DFT results

Task: estimate the GGA-PBEsol result for V3Al (P4/mmm) (-0.8% biaxial strain in the (100) plane).
Answer: calculated bandgap energy 0.00 eV
In the lab, unstrained V3Al (A15, Pm-3n) shows a band gap of 0 eV (a metal, no gap).

Task: estimate the GGA-PBEsol result for NbTa2 (Fd-3m).
Answer: density of states N(E) averaged over approximately E_F ± 0.4 eV 1.097 states/eV per atom, arithmetic mean of the Voigt and Reuss shear moduli 54.62 GPa, polycrystalline Young's modulus (Hill) 149.9 GPa, elastic stiffness coefficient c11 268.6 GPa, elastic stiffness coefficient c12 159.9 GPa and elastic stiffness coefficient c44 54.78 GPa